Simulation summary

Compound; Symmetry; Functional; Result
CaCuAuGa2; I-4m2; r²SCAN; "unscreened Drude plasma energy 6.52 eV; minimum Drude plasma frequency over polarization directions 6.43 eV; lowest bulk plasmon energy 12.61 eV; plasmonic figure of merit −ε′/ε″ at 633 nm 1.1; solar absorptivity of the opaque material 28 %; luminous transmittance of a 10 nm thick film 38 %"
Fe2MnSb; Fm-3m; r²SCAN; "unscreened Drude plasma energy 3.55 eV; lowest bulk plasmon energy 19.47 eV; solar absorptivity of the opaque material 46 %; luminous transmittance of a 10 nm thick film 22 %; absorptive part ε_2 of the interband dielectric function averaged from 800 to 2500 nm 28"
Zr4Ru3Zn; Pmmm; r²SCAN; "unscreened Drude plasma energy 3.90 eV; minimum Drude plasma frequency over polarization directions 3.17 eV; lowest bulk plasmon energy 12.94 eV; plasmonic figure of merit −ε′/ε″ at 633 nm 0.01; solar absorptivity of the opaque material 43 %; luminous transmittance of a 10 nm thick film 21 %"
Ba3Ir4In4; I-43m; r²SCAN; "unscreened Drude plasma energy 2.68 eV; lowest bulk plasmon energy 10.88 eV; plasmonic figure of merit −ε′/ε″ at 633 nm 0.01; solar absorptivity of the opaque material 50 %; luminous transmittance of a 10 nm thick film 39 %; absorptive part ε_2 of the interband dielectric function averaged from 800 to 2500 nm 24"
Heusler Pd2ZrAl; Fm-3m; r²SCAN; "unscreened Drude plasma energy 4.64 eV; lowest bulk plasmon energy 14.95 eV; solar absorptivity of the opaque material 46 %; luminous transmittance of a 10 nm thick film 38 %; absorptive part ε_2 of the interband dielectric function averaged from 800 to 2500 nm 30"
SrBiAuSe3; P21/m; r²SCAN+rVV10; "unscreened Drude plasma energy 1.52 eV; minimum Drude plasma frequency over polarization directions 0.13 eV; lowest bulk plasmon energy 14.99 eV; solar absorptivity of the opaque material 66 %; luminous transmittance of a 10 nm thick film 45 %; width of the hyperbolic region 0.00 eV"
W2Si; Fddd; r²SCAN; "unscreened Drude plasma energy 3.39 eV; minimum Drude plasma frequency over polarization directions 2.79 eV; solar absorptivity of the opaque material 40 %; luminous transmittance of a 10 nm thick film 22 %; absorptive part ε_2 of the interband dielectric function averaged from 800 to 2500 nm 55"
Ti3VGa2; P-3m1; r²SCAN; "unscreened Drude plasma energy 2.36 eV; minimum Drude plasma frequency over polarization directions 2.04 eV; lowest bulk plasmon energy 17.56 eV; solar absorptivity of the opaque material 46 %; luminous transmittance of a 10 nm thick film 18 %; width of the hyperbolic region 0.00 eV"
La2PdSn3; Cm; r²SCAN; "unscreened Drude plasma energy 1.93 eV; minimum Drude plasma frequency over polarization directions 1.75 eV; lowest bulk plasmon energy 12.74 eV; plasmonic figure of merit −ε′/ε″ at 633 nm 0.09; solar absorptivity of the opaque material 43 %; luminous transmittance of a 10 nm thick film 25 %"
ScNb2Ga4; I4/mmm; r²SCAN; "unscreened Drude plasma energy 3.61 eV; minimum Drude plasma frequency over polarization directions 3.54 eV; lowest bulk plasmon energy 16.19 eV; solar absorptivity of the opaque material 48 %; luminous transmittance of a 10 nm thick film 27 %; width of the hyperbolic region 0.00 eV"
Ni2NbAl; P6_3/mmc; r²SCAN; "unscreened Drude plasma energy 2.19 eV; minimum Drude plasma frequency over polarization directions 1.92 eV; lowest bulk plasmon energy 15.99 eV; solar absorptivity of the opaque material 46 %; luminous transmittance of a 10 nm thick film 13 %; width of the hyperbolic region 0.00 eV"
HfZrRh; Cmcm; r²SCAN; "unscreened Drude plasma energy 3.97 eV; minimum Drude plasma frequency over polarization directions 3.41 eV; lowest bulk plasmon energy 13.09 eV; solar absorptivity of the opaque material 41 %; luminous transmittance of a 10 nm thick film 18 %; width of the hyperbolic region 0.00 eV"
Zr12TiZn3; P4/mmm; r²SCAN; "unscreened Drude plasma energy 2.65 eV; minimum Drude plasma frequency over polarization directions 2.47 eV; lowest bulk plasmon energy 16.45 eV; plasmonic figure of merit −ε′/ε″ at 633 nm 0.32; solar absorptivity of the opaque material 36 %; luminous transmittance of a 10 nm thick film 22 %"
Y3Au2Zn2Si4; Immm; r²SCAN; "unscreened Drude plasma energy 3.56 eV; minimum Drude plasma frequency over polarization directions 2.50 eV; lowest bulk plasmon energy 15.00 eV; solar absorptivity of the opaque material 49 %; luminous transmittance of a 10 nm thick film 25 %; width of the hyperbolic region 0.00 eV"
Zn3Ga; Pm-3m; r²SCAN; "unscreened Drude plasma energy 11.75 eV; lowest bulk plasmon energy 12.96 eV; plasmonic figure of merit −ε′/ε″ at 633 nm 1.8; solar absorptivity of the opaque material 10 %; luminous transmittance of a 10 nm thick film 13 %; absorptive part ε_2 of the interband dielectric function averaged from 800 to 2500 nm 32"
HfZrAl2; P4/mmm; r²SCAN; "unscreened Drude plasma energy 5.23 eV; minimum Drude plasma frequency over polarization directions 4.85 eV; lowest bulk plasmon energy 16.65 eV; solar absorptivity of the opaque material 43 %; luminous transmittance of a 10 nm thick film 29 %; width of the hyperbolic region 0.00 eV"
LiSbPo2; C2/c; r²SCAN+rVV10; "unscreened Drude plasma energy 1.90 eV; minimum Drude plasma frequency over polarization directions 1.05 eV; lowest bulk plasmon energy 14.74 eV; solar absorptivity of the opaque material 37 %; luminous transmittance of a 10 nm thick film 15 %; width of the hyperbolic region 0.00 eV"
RuAl5; P-62m; r²SCAN; "unscreened Drude plasma energy 4.18 eV; minimum Drude plasma frequency over polarization directions 3.98 eV; lowest bulk plasmon energy 18.40 eV; solar absorptivity of the opaque material 43 %; luminous transmittance of a 10 nm thick film 9 %; width of the hyperbolic region 0.00 eV"
Ag2Au3; P4/m; r²SCAN; "unscreened Drude plasma energy 7.85 eV; minimum Drude plasma frequency over polarization directions 7.67 eV; plasmonic figure of merit −ε′/ε″ at 633 nm 6.7; solar absorptivity of the opaque material 17 %; luminous transmittance of a 10 nm thick film 64 %; width of the hyperbolic region 0.00 eV"
CeRhSb; Pnma; r²SCAN; "unscreened Drude plasma energy 1.89 eV; minimum Drude plasma frequency over polarization directions 1.79 eV; lowest bulk plasmon energy 15.36 eV; solar absorptivity of the opaque material 53 %; luminous transmittance of a 10 nm thick film 29 %; width of the hyperbolic region 0.00 eV"
Ca2Au4Al3; Cmce; r²SCAN; "unscreened Drude plasma energy 4.28 eV; minimum Drude plasma frequency over polarization directions 3.84 eV; lowest bulk plasmon energy 9.38 eV; plasmonic figure of merit −ε′/ε″ at 633 nm 0.86; solar absorptivity of the opaque material 27 %; luminous transmittance of a 10 nm thick film 26 %"
LaCu4Au; F-43m; r²SCAN; "unscreened Drude plasma energy 3.61 eV; lowest bulk plasmon energy 11.21 eV; solar absorptivity of the opaque material 41 %; luminous transmittance of a 10 nm thick film 18 %; absorptive part ε_2 of the interband dielectric function averaged from 800 to 2500 nm 31"
ordered ScHf2.5Zr2.5; C2/m; r²SCAN; "unscreened Drude plasma energy 3.69 eV; minimum Drude plasma frequency over polarization directions 3.38 eV; lowest bulk plasmon energy 16.15 eV; plasmonic figure of merit −ε′/ε″ at 633 nm 0.36; solar absorptivity of the opaque material 38 %; luminous transmittance of a 10 nm thick film 30 %"
La2AgIn2; C2/m; r²SCAN; "unscreened Drude plasma energy 2.33 eV; minimum Drude plasma frequency over polarization directions 1.88 eV; lowest bulk plasmon energy 11.39 eV; plasmonic figure of merit −ε′/ε″ at 633 nm 0.06; solar absorptivity of the opaque material 46 %; luminous transmittance of a 10 nm thick film 29 %"